| crystal | system | functional | remark | min E$_{seg}$ vs. substitutional solute in bulk Al (E$_{seg}$ < 0: segregation favored) [eV] |
|---|---|---|---|---|
| Ti at the Σ5 (310)[001] symmetric tilt grain boundary in fcc Al | one solute atom per 1.01 nm² | GGA-PBEsol | the same calculation in r2SCAN missed its lab check; may depend on the cell's size | -0.08 |